Calculated properties

ZrNiGe2 (zirconium nickel germanide) in P4/nmm, #129 by MACE-MPA-0 (machine-learned potential) -> polycrystalline shear modulus in the Voigt-Reuss-Hill approximation 71.56 GPa, isotropic Young's modulus in the Voigt–Reuss–Hill (VRH) scheme 178.2 GPa, elastic modulus C11 212.4 GPa, elastic modulus C12 85.16 GPa, elastic modulus C13 90.10 GPa, elastic modulus C33 127.2 GPa
In2CN2O2 in P6_3/mmc, #194 by SevenNet-l3i5 (machine-learned potential) -> polycrystalline shear modulus in the Voigt-Reuss-Hill approximation 15.29 GPa, isotropic Young's modulus in the Voigt–Reuss–Hill (VRH) scheme 43.82 GPa, elastic modulus C11 140.9 GPa, elastic modulus C12 119.8 GPa, elastic modulus C13 90.71 GPa, elastic modulus C33 114.7 GPa
Fe4TiSi3 (iron titanium silicide) in P4/mmm, #123 by SevenNet-0 (machine-learned potential) -> polycrystalline shear modulus in the Voigt-Reuss-Hill approximation 80.01 GPa, isotropic Young's modulus in the Voigt–Reuss–Hill (VRH) scheme 220.4 GPa, elastic modulus C11 404.0 GPa, elastic modulus C12 223.0 GPa, elastic modulus C13 254.8 GPa, elastic modulus C33 422.8 GPa
NiFeRh4La2B2 in I4/mmm, #139 by SevenNet-l3i5 (machine-learned potential) -> polycrystalline shear modulus in the Voigt-Reuss-Hill approximation 29.36 GPa, isotropic Young's modulus in the Voigt–Reuss–Hill (VRH) scheme 82.30 GPa, elastic modulus C11 171.0 GPa, elastic modulus C12 143.8 GPa, elastic modulus C13 102.9 GPa, elastic modulus C33 211.0 GPa
InGa5P6 in P3m1 by PET-OMat-S+D3(BJ) (machine-learned potential) -> polycrystalline shear modulus in the Voigt-Reuss-Hill approximation 43.01 GPa, isotropic Young's modulus in the Voigt–Reuss–Hill (VRH) scheme 108.9 GPa, elastic modulus C11 137.1 GPa, elastic modulus C12 53.55 GPa, elastic modulus C13 35.79 GPa, elastic modulus C33 172.6 GPa
CaScCu2Sn2 intermetallic in P-3m1, #164 by MACE-MPA-0 (machine-learned potential) -> polycrystalline shear modulus in the Voigt-Reuss-Hill approximation 34.22 GPa, isotropic Young's modulus in the Voigt–Reuss–Hill (VRH) scheme 85.49 GPa, elastic modulus C11 137.9 GPa, elastic modulus C12 40.10 GPa, elastic modulus C13 32.48 GPa, elastic modulus C33 63.65 GPa
Ru3CuAl4 intermetallic in P4/mmm, #123 by PET-OMAD-S (machine-learned potential) -> polycrystalline shear modulus in the Voigt-Reuss-Hill approximation 92.93 GPa, isotropic Young's modulus in the Voigt–Reuss–Hill (VRH) scheme 237.9 GPa, elastic modulus C11 325.1 GPa, elastic modulus C12 84.47 GPa, elastic modulus C13 133.8 GPa, elastic modulus C33 269.4 GPa
CaTlAlS4 in Cmcm by PET-MAD-S 1.6 (machine-learned potential) -> polycrystalline shear modulus in the Voigt-Reuss-Hill approximation 18.21 GPa, isotropic Young's modulus in the Voigt–Reuss–Hill (VRH) scheme 49.06 GPa, Poisson's ratio (Voigt–Reuss–Hill average) 0.347, aggregate compressional wave velocity V_P 4.492 km s⁻¹, transverse elastic wave velocity in the polycrystal 2.173 km s⁻¹, Debye temperature Θ_D from the average sound velocity 250.1 K
RuFrCl2F4 in P-1, #2 by DFT (PBEsol) (remark: not the ground state) -> polycrystalline shear modulus in the Voigt-Reuss-Hill approximation 4.43 GPa, isotropic Young's modulus in the Voigt–Reuss–Hill (VRH) scheme 11.55 GPa, largest normal-mode wavenumber at the simulation cell's Brillouin-zone center 612.2 1/cm, maximum atom-resolved spin moment 1.641 μB, Poisson's ratio (Voigt–Reuss–Hill average) 0.303, aggregate compressional wave velocity V_P 1.893 km s⁻¹
Ta3Mo2Co intermetallic in P4/mmm, #123 by PET-OMat-S (machine-learned potential) -> polycrystalline shear modulus in the Voigt-Reuss-Hill approximation 65.42 GPa, isotropic Young's modulus in the Voigt–Reuss–Hill (VRH) scheme 178.1 GPa, elastic modulus C11 332.1 GPa, elastic modulus C12 164.9 GPa, elastic modulus C13 143.1 GPa, elastic modulus C33 363.8 GPa
CaLaZnTaO6 in Cm by SevenNet-0+D3(BJ) (machine-learned potential) -> polycrystalline shear modulus in the Voigt-Reuss-Hill approximation 49.62 GPa, isotropic Young's modulus in the Voigt–Reuss–Hill (VRH) scheme 133.4 GPa, Poisson's ratio (Voigt–Reuss–Hill average) 0.345, aggregate compressional wave velocity V_P 5.507 km s⁻¹, transverse elastic wave velocity in the polycrystal 2.682 km s⁻¹, Debye temperature Θ_D from the average sound velocity 386.0 K
Ga5InAs5Sb in P3m1, #156 by PET-OMat-S (machine-learned potential) -> polycrystalline shear modulus in the Voigt-Reuss-Hill approximation 31.73 GPa, isotropic Young's modulus in the Voigt–Reuss–Hill (VRH) scheme 79.44 GPa, elastic modulus C11 98.52 GPa, elastic modulus C12 37.55 GPa, elastic modulus C13 22.54 GPa, elastic modulus C33 117.9 GPa
HgCd5S4Se2 in P3m1, #156 by PET-OMAD-S+D3(BJ) (machine-learned potential) -> polycrystalline shear modulus in the Voigt-Reuss-Hill approximation 14.04 GPa, isotropic Young's modulus in the Voigt–Reuss–Hill (VRH) scheme 39.14 GPa, elastic modulus C11 81.11 GPa, elastic modulus C12 55.97 GPa, elastic modulus C13 45.98 GPa, elastic modulus C33 94.73 GPa
TiGeTe in P4/nmm, #129 by MACE-MPA-0 (machine-learned potential) -> polycrystalline shear modulus in the Voigt-Reuss-Hill approximation 71.69 GPa, isotropic Young's modulus in the Voigt–Reuss–Hill (VRH) scheme 167.6 GPa, elastic modulus C11 192.0 GPa, elastic modulus C12 62.88 GPa, elastic modulus C13 40.46 GPa, elastic modulus C33 116.4 GPa
ordered In0.8Al0.2P0.2As0.8 in Imm2, #44 by PET-OMAD-S (machine-learned potential) -> polycrystalline shear modulus in the Voigt-Reuss-Hill approximation 27.49 GPa, isotropic Young's modulus in the Voigt–Reuss–Hill (VRH) scheme 71.20 GPa, Poisson's ratio (Voigt–Reuss–Hill average) 0.295, calculated Vickers hardness (empirical relation) 4.152 GPa, aggregate compressional wave velocity V_P 4.298 km s⁻¹, transverse elastic wave velocity in the polycrystal 2.318 km s⁻¹
ZrAgGe2 (zirconium silver germanide) in P4/nmm, #129 by MACE-MPA-0 (machine-learned potential) -> polycrystalline shear modulus in the Voigt-Reuss-Hill approximation 68.63 GPa, isotropic Young's modulus in the Voigt–Reuss–Hill (VRH) scheme 174.0 GPa, elastic modulus C11 202.3 GPa, elastic modulus C12 110.9 GPa, elastic modulus C13 84.77 GPa, elastic modulus C33 167.9 GPa